Formula & Symmetry & Case & Method & Remark & Result \\
\hline
LuAl & Pbcm & r2SCAN structure, axes c < a < b & hybrid DFT (HSE06) & - & Sharvin conductance per unit area through the (111) plane 0.324 ×10¹⁵ S/m² \\
a-InGaZnO (In:Ga:Zn = 3:1:1) & - & O atom (neighbours Zn at 1.93 Å (which has 4 O), Zn at 1.94 Å (4 O), Zn at 1.96 Å (4 O), In at 2.09 Å (5 O); 2.98 Å from the defect) at an O vacancy (charge +2; the missing O was bonded to 2 In and 2 Zn; nearest metals Zn at 2.2 Å, Zn at 2.7 Å, In at 2.9 Å, Ga at 3.1 Å and Ga at 3.1 Å), broadening = 1 eV, energy calibrated to expt. ZnO peak & LAK with a full core hole on r²SCAN geometries & not checked against measurements; a learned potential made the glass & O K-edge XAS peak cross-section (1st of 3 peaks) 0.62 Mb; O K-edge XAS peak cross-section (peak 2 of 3) 1.19 Mb; oxygen K-edge X-ray absorption cross section at peak 3 of 3 0.52 Mb \\
gaseous MoOBr2⁻ & - & anion of: dibromooxomolybdenum & ωB97M-V//ωB97X-D3(BJ) & - & spin multiplicity of the lowest electronic state 2 \\
elementary step RhCl* → Rh* + Cl* on the (110) surface of RhAl with mixed Al/Rh termination & - & - & r²SCAN+rVV10//rev-vdW-DF2 & the same calculation in rev-vdW-DF2 missed its lab check & E_a from the adsorbed reactant 0.11 eV \\